isolated Ir adatom on Cu(100) under 3% biaxial tensile strain / r²SCAN+rVV10 (remark: not checked against measurements) / hopping diffusion barrier in the easiest direction 1.202 eV / barrier for exchange with a surface atom 0.388 eV